First-principles data

[r2SCAN+rVV10] Ba2LaYSe4 (space group P2/m): calculated E_g = 0.00 eV